{"formula": "C (carbon)", "sg": "Fd-3m", "case": "substitutional Au impurity", "xc": "r2SCAN with HSE06 band edges", "remark": "spin-orbit coupling matters here, and is left out; less sure for a partly filled d or f shell; the host's gap may be too narrow", "(+/0) thermodynamic transition level above the valence band edge [eV]": 1.85, "donor ionization energy (+/0) [eV]": 3.45, "acceptor ionization energy (0/-) [eV]": 3.63, "(0/-) thermodynamic transition level below the conduction band edge [eV]": 1.67, "(-/2-) thermodynamic transition level above the valence band edge [eV]": 4.72, "(-/2-) thermodynamic transition level below the conduction band edge [eV]": 0.58}
{"formula": "P on Se's site beside a vacancy of Se in the same plane in free-standing monolayer 2H-WSe2", "xc": "rev-vdW-DF2", "remark": "depends on the cell's size; such values missed their lab check", "(+/0) thermodynamic transition level above the valence band edge [eV]": -0.28, "donor ionization energy (+/0) [eV]": 1.88, "position of the +1/0 defect transition level relative to E_vac [eV]": -5.59}